Computed values

| compound | system | method | remark | shortest bond length O-Mo [Å] | longest bond length O-Mo [Å] | bond length O-Al (to the adsorbate) [Å] |
|---|---|---|---|---|---|---|
| Mo(110)-(2×1)-O (θ = 1/2, 3-fold hollow sites) | surface O atom (bonded to 3 Mo, and to Al of the adsorbate; 0.2 Å above the adsorbate-free surface's top heavy atom) beside intact adsorbed AlMe2Cl, coverage 0.89 per nm² | r2SCAN+rVV10 | at best metastable, as a reacted form is lower | 2.09 | 2.18 | 1.83 |